DFT results

| Formula | System | Functional | Remark | Theoretical mean position of the majority-spin Sn p level in the band gap with respect to the valence band top [eV] | Theoretical E − E$_{V}$ at the bottom of the majority-spin Sn p gap level [eV] | Theoretical top of the spin-majority Sn p states within the gap relative to the valence band maximum [eV] | Occupied fraction of the majority-spin Sn p-derived defect level in the energy gap [%] | Share on Sn of the majority-spin Sn p level in the gap [%] |
|---|---|---|---|---|---|---|---|---|
| GaN (hexagonal, P63mc) with 6.25% Sn occupancy on the N site (2.7×10²¹ cm⁻³) | periodic array of neutral dopants, at the undoped r2SCAN lattice, no spin-orbit coupling | LAK on r2SCAN geometries | not checked against measurements | 1.22 | 0.62 | 1.66 | 100 | 36 |